Calculated properties

Be1 F4 Sr1 (Fddd, orthorhombic)
functional: r²SCAN+rVV10
magnetization M: 0.00 μB per atom